Computed values

Formula; Space group; Functional; Average distance from the Pb site to its 2 nearest neighbors [angstrom]
Pb4H8N2S2; C2/c; r2SCAN+rVV10; 2.147